First-principles data

C<sub>9</sub>H<sub>5</sub>N (No. 2), (001) in-plane biaxial strain of +1.5%
functional: HSE06+BSE
E<sub>B</sub> of the lowest-lying direct exciton: 1.823 eV
lowest bright exciton energy: 2.486 eV

As<sub>2</sub>S<sub>2</sub>Se (No. 166), (0001) in-plane biaxial strain of +1.5%
functional: PET-MAD-S 1.6+D3(BJ) (machine-learned potential)
ΔE vs. the undeformed cell: 3.463 meV per atom
average in-plane stress (σ<sub>xx</sub> + σ<sub>yy</sub>)/2 (tensile > 0): 1.716 GPa

Ba2SrTi3O9 (Amm2), -1.5% biaxial strain in the (010) plane
functional: rigid-ion Morse (force field)
remark: doubtful
ΔE vs. the undeformed cell: 6.288 meV per atom
average in-plane stress (σ<sub>xx</sub> + σ<sub>yy</sub>)/2 (tensile > 0): -5.488 GPa

SnSi<sub>3</sub> (tin silicide) (No. 115), same cell size and shape as GeSi<sub>3</sub>
functional: r²SCAN
near-Fermi-level density of states (DOS, window half-width ≈ 0.2 eV): 0.030 states/eV per atom